Formula & Space group & Theory & Formation energy [eV per atom] \\
\hline
CsRbSiSeS2 & C2/m & r2SCAN+rVV10 & -1.29 \\
triclinic CuZnP2O7 & P-1 & DFT-r2SCAN & -1.99 \\
trigonal Hf3InCN & P-3m1 & DFT-r2SCAN & -1.14 \\
monoclinic Hf2AlGe & P21/m & DFT-r2SCAN & -0.61 \\
tetragonal Pr2MgNi2 & P4/mbm & DFT-r2SCAN & -0.23 \\
triclinic TlPuSiS4 & P-1 & r2SCAN+rVV10 & -1.26 \\
orthorhombic Hf2Zn3Ga3 & Pmmm & DFT-r2SCAN & -0.42 \\
monoclinic Hf8C3N4 & C2/m & DFT-r2SCAN & -1.50 \\
tetragonal Ni2RhAl3 & P4/mmm & DFT-r2SCAN & -0.82 \\
orthorhombic Sc2Pd4GeSi & Amm2 & DFT-r2SCAN & -0.89 \\
rhombohedral Na8SnSi6O18 & R-3m & DFT-r2SCAN & -2.60 \\
orthorhombic Pt2Cu2Zn7 & Imm2 & DFT-r2SCAN & -0.30 \\
monoclinic CdFe2Br8 & C2/m & r2SCAN+U+rVV10 & -0.71 \\
monoclinic KTl2BrF2 & P21/m & r2SCAN+rVV10 & -1.91 \\
C10H10O6 & P-1 & r2SCAN+rVV10 & -0.48 \\
tetragonal LaCo2Sn2 & P4/nmm & DFT-r2SCAN & -0.29 \\
YPt4Au8 & I4/mmm & DFT-r2SCAN & -0.25 \\
orthorhombic SrRh2Al5 & Immm & DFT-r2SCAN & -0.71 \\
Ce3Pb2Sn5 & Cmmm & DFT-r2SCAN & -0.60 \\
trigonal Na2(NH3)2B12H12 & P-3m1 & r2SCAN+rVV10 & -0.36 \\
monoclinic Ca5Ag12Zn2 & C2/m & DFT-r2SCAN & -0.17 \\
Sc5Cr2C7 & Cmmm & DFT-r2SCAN & -0.51 \\
triclinic C8H20I4N4Zn & P-1 & r2SCAN+rVV10 & -0.23 \\
monoclinic KSn(CO3)(PO4) & P21 & DFT-r2SCAN & -2.01 \\
orthorhombic ScPd6Cu5 & Cmmm & DFT-r2SCAN & -0.35 \\
monoclinic Ba6Au3Sn & P21/m & DFT-r2SCAN & -0.65 \\
tetragonal K2CoI5 & I4mm & r2SCAN+U+rVV10 & -0.85 \\
Mg4PdPt15 & P4/mmm & DFT-r2SCAN & -0.52 \\
cubic Ra2NpPuO6 & Fm-3m & DFT-r2SCAN & -3.32 \\
monoclinic Bi2FeGaO6 & Cm & r2SCAN+U & -1.64 \\
Sr2Pd2Au15 & R-3m & DFT-r2SCAN & -0.32 \\
RbGdCdTe3 & Cmcm & r2SCAN+rVV10 & -1.26 \\